Within ωB97X-D3(BJ), the reactant complex of the gas-phase reaction Mo(MeCp)(CO)(NO) + SiH3NHSiH3 → MoH(N(SiH3)2)(MeCp)(CO)(NO) (singlet; second reactant: a molecular model of an imide bridge; surface modeled: silicon nitride) is found to have a H-N distance (bond that the reaction breaks) of 1.01 Å, a H-N Mayer bond order (bond that the reaction breaks) of 0.91, a Mo-H distance (bond that the reaction forms) of 4.43 Å, a Mo-H Mayer bond order (bond that the reaction forms) of 0.00, a Mo-N distance (bond that the reaction forms) of 3.55 Å and a Mo-N Mayer bond order (bond that the reaction forms) of 0.00. an intermediate of the gas-phase protolysis Ru(Me-amd)2(CO)2 + HCl → Ru(Me-amd)Cl(CO)2 + HMe-amd (singlet, whose only reacting bonds are the old Ru-N and the new H-N; HMe-amd: N,N'-dimethylacetamidine, Me-amd: N,N'-dimethylacetamidinate) was studied in ωB97X-D3(BJ), where its H-N distance (bond that the reaction forms) equals 1.09 Å and its H-N Mayer bond order (bond that the reaction forms) equals 0.71. Within ωB97X-D3(BJ), the transition state of the gas-phase protolysis Nb((CH3)3CN)(N(CH3)2)3 + CH3CH(CH3)OH → Nb(CH3CH(CH3)O)((CH3)3CN)(N(CH3)2)2 + HN(CH3)2 (S = 0 pathway) is found to have a H-N distance (forming bond) of 1.40 Å and a H-N Mayer bond order (forming bond) of 0.29. Within ωB97X-D3(BJ), the transition state of the gas-phase silylation Cu(iPr-amd) + SiHCl3 → Cu(SiCl3) + HiPr-amd (singlet path; HiPr-amd: N,N'-diisopropylacetamidine, iPr-amd: N,N'-diisopropylacetamidinate) is found to have a H-N distance (forming bond) of 1.52 Å and a H-N Mayer bond order (forming bond) of 0.13. Within ωB97X-D3(BJ), an intermediate of the gas-phase protolysis SiH(N(CH3)2)3 + HI → SiHI(N(CH3)2)2 + HN(CH3)2 (spin singlet, having only the reactant's Si-N and the product's H-N among the reacting bonds) is found to have a H-N distance (bond that the reaction forms) of 1.08 Å and a H-N Mayer bond order (bond that the reaction forms) of 0.71.